[r²SCAN+rVV10] triclinic C24H32Lu2O22 (P-1, #2): electric field gradient (EFG) V_zz at lutetium nuclei = 4.65 ×10²¹ V/m², EFG asymmetry parameter η at the Lu site = 0.84, Lu quadrupolar coupling magnitude = 393 MHz, frequency of the uppermost Lu NQR line = 77.8 MHz
[r²SCAN] tetragonal ZrAgAl2 (P4/mmm, #123): electric field gradient (EFG) V_zz at zirconium nuclei = 0.28 ×10²¹ V/m², EFG asymmetry parameter η at the Zr site = 0.00, Zr quadrupolar coupling magnitude = 1.19 MHz, frequency of the uppermost Zr NQR line = 0.357 MHz, electric field gradient (EFG) V_zz at silver nuclei = 7.44 ×10²¹ V/m², EFG asymmetry parameter η at the Ag site = 0.00
[r²SCAN] monoclinic Na2HTeSO5F3 (P21/c, #14): electric field gradient (EFG) V_zz at hydrogen nuclei = 3.04 ×10²¹ V/m², EFG asymmetry parameter η at the H site = 0.09, H quadrupolar coupling magnitude = 0.210 MHz, frequency of the uppermost H NQR line = 0.162 MHz, electric field gradient (EFG) V_zz at tellurium nuclei = -51.8 ×10²¹ V/m², EFG asymmetry parameter η at the Te site = 0.05
[r²SCAN] monoclinic Y2CuSi2 (C2/m, #12): electric field gradient (EFG) V_zz at copper nuclei = 1.39 ×10²¹ V/m², EFG asymmetry parameter η at the Cu site = 0.23, Cu quadrupolar coupling magnitude = 7.40 MHz, frequency of the uppermost Cu NQR line = 3.73 MHz
[r²SCAN+U] monoclinic CsRb2CeF6 (P21/c, #14): electric field gradient (EFG) V_zz at cesium nuclei = -10.5 ×10²¹ V/m², EFG asymmetry parameter η at the Cs site = 0.17, Cs quadrupolar coupling magnitude = 0.872 MHz, frequency of the uppermost Cs NQR line = 0.186 MHz, electric field gradient (EFG) V_zz at rubidium nuclei = -3.95 ×10²¹ V/m², EFG asymmetry parameter η at the Rb site = 0.82
[r²SCAN+U+rVV10] monoclinic K3CoBr6 (P21/c, #14): electric field gradient (EFG) V_zz at cobalt nuclei = 16.0 ×10²¹ V/m², EFG asymmetry parameter η at the Co site = 0.55, Co quadrupolar coupling magnitude = 163 MHz, frequency of the uppermost Co NQR line = 33.8 MHz
[r²SCAN+rVV10] K2SnAs2S6 (P-3): electric field gradient (EFG) V_zz at arsenic nuclei = -20.2 ×10²¹ V/m², EFG asymmetry parameter η at the As site = 0.00, As quadrupolar coupling magnitude = 152 MHz, frequency of the uppermost As NQR line = 75.8 MHz, electric field gradient (EFG) V_zz at sulfur nuclei = 14.8 ×10²¹ V/m², EFG asymmetry parameter η at the S site = 0.99
[r²SCAN] ZrCrSi (P4/nmm): electric field gradient (EFG) V_zz at zirconium nuclei = -1.42 ×10²¹ V/m², EFG asymmetry parameter η at the Zr site = 0.00, Zr quadrupolar coupling magnitude = 6.02 MHz, frequency of the uppermost Zr NQR line = 1.81 MHz, electric field gradient (EFG) V_zz at chromium nuclei = 0.47 ×10²¹ V/m², EFG asymmetry parameter η at the Cr site = 0.00
[r²SCAN] tetragonal Hf4ON (I41md, #109): electric field gradient (EFG) V_zz at oxygen nuclei = 1.65 ×10²¹ V/m², EFG asymmetry parameter η at the O site = 0.38, O quadrupolar coupling magnitude = 1.02 MHz, frequency of the uppermost O NQR line = 0.298 MHz, electric field gradient (EFG) V_zz at nitrogen nuclei = 0.85 ×10²¹ V/m², EFG asymmetry parameter η at the N site = 0.05
[r²SCAN] cubic Y4GeP3 (Pm-3m, #221): electric field gradient (EFG) V_zz at germanium nuclei = 0.00 ×10²¹ V/m², electric field gradient (EFG) V_zz at phosphorus nuclei = -0.69 ×10²¹ V/m², EFG asymmetry parameter η at the P site = 0.00
[r²SCAN] GaAlSn (P21/m): electric field gradient (EFG) V_zz at gallium nuclei = 2.64 ×10²¹ V/m², EFG asymmetry parameter η at the Ga site = 0.45, Ga quadrupolar coupling magnitude = 10.9 MHz, frequency of the uppermost Ga NQR line = 5.64 MHz, electric field gradient (EFG) V_zz at aluminum nuclei = -0.23 ×10²¹ V/m², EFG asymmetry parameter η at the Al site = 0.06
[r²SCAN] Lu5Si3O (I4/mcm): electric field gradient (EFG) V_zz at oxygen nuclei = 0.08 ×10²¹ V/m², EFG asymmetry parameter η at the O site = 0.00, O quadrupolar coupling magnitude = 0.049 MHz, frequency of the uppermost O NQR line = 0.015 MHz
[r²SCAN] orthorhombic Ni3Pd3Sn2 (Pmmm, #47): electric field gradient (EFG) V_zz at tin nuclei = -0.57 ×10²¹ V/m², EFG asymmetry parameter η at the Sn site = 0.78
[r²SCAN] Sr2Rh5Sn4 (Fmmm): electric field gradient (EFG) V_zz at strontium nuclei = 4.00 ×10²¹ V/m², EFG asymmetry parameter η at the Sr site = 0.78, Sr quadrupolar coupling magnitude = 29.5 MHz, frequency of the uppermost Sr NQR line = 4.66 MHz, electric field gradient (EFG) V_zz at tin nuclei = -17.9 ×10²¹ V/m², EFG asymmetry parameter η at the Sn site = 0.62
[r²SCAN+rVV10] monoclinic TlCdBr2F (P21/m, #11): electric field gradient (EFG) V_zz at thallium nuclei = 5.90 ×10²¹ V/m², EFG asymmetry parameter η at the Tl site = 0.48, electric field gradient (EFG) V_zz at cadmium nuclei = 2.30 ×10²¹ V/m², EFG asymmetry parameter η at the Cd site = 0.36, electric field gradient (EFG) V_zz at fluorine nuclei = 4.07 ×10²¹ V/m², EFG asymmetry parameter η at the F site = 0.06
[r²SCAN] orthorhombic La7Pd2Ag2 (Imm2, #44): electric field gradient (EFG) V_zz at palladium nuclei = 10.6 ×10²¹ V/m², EFG asymmetry parameter η at the Pd site = 0.25, Pd quadrupolar coupling magnitude = 170 MHz, frequency of the uppermost Pd NQR line = 50.2 MHz
[r²SCAN+rVV10] orthorhombic Ba2AsS3Cl (Pnma, #62): electric field gradient (EFG) V_zz at arsenic nuclei = -20.4 ×10²¹ V/m², EFG asymmetry parameter η at the As site = 0.06, As quadrupolar coupling magnitude = 153 MHz, frequency of the uppermost As NQR line = 76.6 MHz, electric field gradient (EFG) V_zz at chlorine nuclei = -2.19 ×10²¹ V/m², EFG asymmetry parameter η at the Cl site = 0.07
[r²SCAN+rVV10] Ba6SbAs2I3 (C2/m): electric field gradient (EFG) V_zz at antimony nuclei = 4.74 ×10²¹ V/m², EFG asymmetry parameter η at the Sb site = 0.03, Sb quadrupolar coupling magnitude = 62.2 MHz, frequency of the uppermost Sb NQR line = 18.7 MHz, electric field gradient (EFG) V_zz at arsenic nuclei = 3.01 ×10²¹ V/m², EFG asymmetry parameter η at the As site = 0.02
[r²SCAN] MgAg12Al6 (R-3): electric field gradient (EFG) V_zz at magnesium nuclei = -0.19 ×10²¹ V/m², EFG asymmetry parameter η at the Mg site = 0.00, Mg quadrupolar coupling magnitude = 0.907 MHz, frequency of the uppermost Mg NQR line = 0.272 MHz, electric field gradient (EFG) V_zz at aluminum nuclei = -0.36 ×10²¹ V/m², EFG asymmetry parameter η at the Al site = 0.84
[r²SCAN] monoclinic Fe2CoPt2 (C2/m, #12): electric field gradient (EFG) V_zz at iron nuclei = -1.03 ×10²¹ V/m², EFG asymmetry parameter η at the Fe site = 0.25, electric field gradient (EFG) V_zz at cobalt nuclei = 4.51 ×10²¹ V/m², EFG asymmetry parameter η at the Co site = 0.60, Co quadrupolar coupling magnitude = 45.8 MHz, frequency of the uppermost Co NQR line = 9.45 MHz
[r²SCAN+U] tetragonal CuFeTeO6 (P42nm, #102): electric field gradient (EFG) V_zz at copper nuclei = 2.72 ×10²¹ V/m², EFG asymmetry parameter η at the Cu site = 0.20, Cu quadrupolar coupling magnitude = 14.5 MHz, frequency of the uppermost Cu NQR line = 7.30 MHz, electric field gradient (EFG) V_zz at iron nuclei = 1.90 ×10²¹ V/m², EFG asymmetry parameter η at the Fe site = 0.83
[r²SCAN+U] orthorhombic CsSr2UO5 (Immm, #71): electric field gradient (EFG) V_zz at cesium nuclei = 15.2 ×10²¹ V/m², EFG asymmetry parameter η at the Cs site = 0.20, Cs quadrupolar coupling magnitude = 1.26 MHz, frequency of the uppermost Cs NQR line = 0.269 MHz, electric field gradient (EFG) V_zz at strontium nuclei = 6.34 ×10²¹ V/m², EFG asymmetry parameter η at the Sr site = 0.01
[r²SCAN] hexagonal HfNi2Zn3 (P6/mmm, #191): electric field gradient (EFG) V_zz at hafnium nuclei = 28.3 ×10²¹ V/m², EFG asymmetry parameter η at the Hf site = 0.00, Hf quadrupolar coupling magnitude = 2308 MHz, frequency of the uppermost Hf NQR line = 495 MHz, electric field gradient (EFG) V_zz at nickel nuclei = 1.65 ×10²¹ V/m², EFG asymmetry parameter η at the Ni site = 0.00
[r²SCAN+rVV10] rhombohedral ZrS2 (R-3m, #166): electric field gradient (EFG) V_zz at zirconium nuclei = -0.36 ×10²¹ V/m², EFG asymmetry parameter η at the Zr site = 0.00, Zr quadrupolar coupling magnitude = 1.55 MHz, frequency of the uppermost Zr NQR line = 0.466 MHz, electric field gradient (EFG) V_zz at sulfur nuclei = -0.21 ×10²¹ V/m², EFG asymmetry parameter η at the S site = 0.00